First-principles data

ScCoCuSn (F-43m), neutral vacant cobalt site (Va_Co), 32-atom simulation cell, with respect to the elemental phases
functional: SevenNet-0 (machine-learned potential)
defect formation energy: -0.13 eV